Computed values

r2SCAN+rVV10 gives a Cl atom (in Cl3Si; bonded to Si; accepting an H bond from O; one of 3 alike) of the adsorbed product of the step O-H* + SiCl4 → O-SiCl3* + HCl on hydroxylated α-Al2O3(0001) surface with 15.3 bridging OH groups per nm² (adsorbed at an areal density of 0.73/nm²) (remark: the product may have lower forms) a bond length Cl-Si of 2.06 Å, a hydrogen-bond length from H to its acceptor (accepted from O) of 2.30 Å and a height above the adsorbate-free surface's top heavy atom of 2.8 Å.
r2SCAN+rVV10 predicts that a Cl atom (in C3H7Cl2Si; bonded to Si, and to Hf of the surface) of reacted Si(nPr)Cl3 (split into C3H7Cl2Si (on Hf and O) and Cl (on Hf)) on surface-hydroxylated m-HfO2(-111) (2.3 OH_t and 2.3 OH_br per nm²) (adsorbed at an areal density of 0.76/nm²) (remark: other products may be lower) has a bond length Cl-Si of 2.12 Å, a bond length Cl-Hf (to the surface) of 2.84 Å and a height above the adsorbate-free surface's top heavy atom of 1.0 Å.
r2SCAN+rVV10 gives a Cl atom (in CH3Cl2Si; bonded to Si; one of 2 alike) of reacted SiMeCl3 (split into CH3Cl2Si (on Si) and Cl (on Si)) on bare Si(100) slab with p(2×2) dimer buckling (adsorbed at an areal density of 0.85/nm²) (remark: other products may be lower) a bond length Cl-Si of 2.06 Å and a height above the adsorbate-free surface's top heavy atom of 2.5 Å.
r2SCAN+rVV10 gives a Cl atom (in C3H7Cl2Si; bonded to Si; one of 2 alike) of the adsorbed product of the step N-H* + Si(nPr)Cl3 → N-Si(nPr)Cl2* + HCl on β-Si3N4(0001) slab terminated by 6.0 NH2 and 6.0 NH per square nanometer of surface (adsorbed at an areal density of 0.67/nm²) (remark: the product may have lower forms) a bond length Cl-Si of 2.08 Å and a height above the adsorbate-free surface's top heavy atom of 2.5 Å.
r2SCAN+rVV10 gives a Cl atom (in Cl2HSi; bonded to Si; one of 2 alike) of reacted SiHCl3 (split into Cl2HSi (on Ge) and Cl (on Si)) on clean p(2×2)-reconstructed Si0.5Ge0.5(100) surface with asymmetric dimers (adsorbed at an areal density of 0.82/nm²) (remark: one random arrangement of the alloy; other products may be lower) a bond length Cl-Si of 2.06 Å and a height above the adsorbate-free surface's top heavy atom of 1.5 Å.
r2SCAN+rVV10 predicts that a Cl atom (bonded to Si, and to Ir of the surface) of intact adsorbed Si2Cl6 on Ir(111), with a quarter layer of O in fcc hollows (2×2) (coverage 0.98 per nm²) (remark: at best metastable, as a reacted form is lower) has a bond length Cl-Si of 2.09 Å, a bond length Cl-Ir (to the surface) of 2.71 Å and a height above the adsorbate-free surface's top heavy atom of 1.5 Å.
r2SCAN+rVV10 predicts that a Cl atom (in Cl5Si2; bonded to Si; one of 5 alike) of reacted Si2Cl6 (split into Cl5Si2 (on Co) and Cl (on Co and Si)) on CoSi2(111) (bare, Si-Co-Si termination) (adsorbed at an areal density of 0.91/nm²) (remark: other products may be lower) has a bond length Cl-Si of 2.04 Å and a height above the adsorbate-free surface's top heavy atom of 5.3 Å.
r2SCAN+rVV10 gives a Cl atom (bonded to Si) of intact adsorbed SiHCl3 on clean NiSi(010) (Pnma setting, b the shortest axis) (adsorbed at an areal density of 0.89/nm²) (remark: the thin slab distorts; the surface is metastable, as it has a lower form; at best metastable, as a reacted form is lower) a bond length Cl-Si of 2.06 Å and a height above the adsorbate-free surface's top heavy atom of 4.0 Å.
r2SCAN+rVV10 predicts that a Cl atom (bonded to Si) of intact adsorbed SiCl2 on Ru(0001) with one hcp-bound O atom per four top-layer Ru atoms (2×2 periodicity) (adsorbed at an areal density of 0.99/nm²) (remark: a bond of the surface opens) has a bond length Cl-Si of 2.04 Å and a height above the adsorbate-free surface's top heavy atom of 2.6 Å.
r2SCAN+rVV10 gives a surface Cl atom (bonded to Si; level with the surface's top heavy atom; one of 4 alike) of chlorine-terminated (101) surface of α-cristobalite SiO2 with 4.9 Cl atoms/nm² a bond length Cl-Si of 2.02 Å.
r2SCAN+rVV10 predicts that a Cl atom (in Cl3Si; bonded to Si, and to Zr of the surface; one of 2 alike) of the adsorbed product of the step O-H* + SiCl4 → O-SiCl3* + HCl on OH-terminated m-ZrO2(-111) (4.5 bridging OH nm⁻²) (adsorbed at an areal density of 0.75/nm²) (remark: the product may have lower forms) has a bond length Cl-Si of 2.08 Å, a bond length Cl-Zr (to the surface) of 3.02 Å and a height above the adsorbate-free surface's top heavy atom of 1.4 Å.
r2SCAN+rVV10 gives a Cl atom (bonded to Si; one of 2 alike) of intact adsorbed SiH2Cl2 on pristine NiAl(110) (adsorbed at an areal density of 1.08/nm²) (remark: partly dissociated, with a bond stretched by over 18%) a bond length Cl-Si of 2.08 Å and a height above the adsorbate-free surface's top heavy atom of 3.1 Å.
r2SCAN+rVV10 gives a Cl atom (in Cl3Si; bonded to Si; one of 2 alike) of reacted SiCl4 (split into Cl3Si (on Al) and Cl (on Al)) on bare Al(111) (coverage 0.91 per nm²) (remark: other products may be lower) a bond length Cl-Si of 2.06 Å and a height above the adsorbate-free surface's top heavy atom of 3.8 Å.
r2SCAN+rVV10 predicts that a Cl atom (bonded to Si; one of 2 alike) of intact adsorbed SiCl2 on bare RuAl(110) (coverage 1.00 per nm²) (remark: at best metastable, as a reacted form is lower) has a bond length Cl-Si of 2.10 Å and a height above the adsorbate-free surface's top heavy atom of 3.2 Å.